Within PBE, an As$_{Al}^{×}$ center (site 1 of 4) in Ga$_{4}$Al$_{4}$As$_{3}$Sb$_{5}$ (space group P1) (32 atoms per supercell) is found to have a mean outward shift of the defect site's first shell of neighbours of 0.101 Å and a largest shift of a host atom of 0.123 Å. The (110) surface of LiMg2Ag (space group Fm-3m) (4.7 Å film) was studied in PBE, where its work function equals 3.5 eV.